Computed values

## orthorhombic ZnHg$_2$Cd$_2$S$_5$ [No. 22]
HSE06 results
calculated largest energy gap near the Fermi level: 1.474 eV
calculated energy gap between occupied and unoccupied states: 1.474 eV

## triclinic ZrHf$_3$S$_3$Se$_5$ [No. 1], Cl substitutional on Se (site 1 of 5), 1 of 10 replaced
PBEsol results
remark: doubtful
total magnetization of the cell: 0.000 Bohr magnetons
maximum atom-resolved spin moment: 0.000 Bohr magnetons

## orthorhombic aluminum oxychloride [No. 29], 2D form, thickness of 2 layers
HSE06+D3 results
cleavage energy: 0.12 J m⁻²

## rhombohedral CoI$_3$ [No. 148], 2D form, thickness of 3 layers
TM results
conduction band minimum below the vacuum level: 4.58 eV

## tetragonal AgYS$_2$ [No. 113], neutral Y vacancy defect, 32 atoms per supercell
LDA results
remark: doubtful
total magnetization of the cell: 0.003 Bohr magnetons
maximum atom-resolved spin moment: 0.000 Bohr magnetons

## tetragonal TiHfSb [No. 129]
r2SCAN results
DOS within ~0.4 eV of E$_F$: 0.595 states/eV per atom

## monoclinic Pb$_3$Mg$_2$S$_5$ [No. 12], Bi substitutional on Pb (site 1 of 2), 1 of 12 replaced
PBEsol results
remark: doubtful: the moment doesn't fit the electron count, so bands are partly filled on this k-mesh
total magnetization of the cell: 0.523 Bohr magnetons
maximum atom-resolved spin moment: 0.034 Bohr magnetons

## rhombohedral Sn$_2$SrAs$_2$(11-20) slab [No. 166], 8.4 Å thick
MGGAC results
ionization potential: 4.25 eV